First-principles data

atomic N adsorbed as a layer on the Co- and Si-terminated (100) face of CoSi, N coverage of 10.3 atoms/nm² | RPBE on rescaled rev-vdW-DF2 geometries (remark: the same calculation in rev-vdW-DF2 missed its lab check on pure metals; the clean slab may be magnetic; metastable, as a structure with another adatom moved lies over 1 eV lower) | E_ads per N atom vs. gas-phase NH3 − (3/2) H2, negative when exothermic 1.50 eV
layer of atomic N on the Al-terminated γ-TiAl(110) surface, indices of the four-atom cell, 4.4 N atoms/nm² | BEEF-vdW on rescaled rev-vdW-DF2 geometries (remark: the same calculation in rev-vdW-DF2 missed its lab check on pure metals) | E_ads per N atom vs. gas-phase NH3 − (3/2) H2, negative when exothermic -0.74 eV
a layer of atomic N on the Si-terminated hexagonal MoSi2(10-11) surface, 5.6 N atoms/nm² | BEEF-vdW on rescaled rev-vdW-DF2 geometries (remark: the same calculation in rev-vdW-DF2 missed its lab check on pure metals; the layer reconstructs the surface, and other reconstructions may be lower; metastable, as a structure with another adatom moved lies lower) | E_ads per N atom vs. gas-phase NH3 − (3/2) H2, negative when exothermic 0.21 eV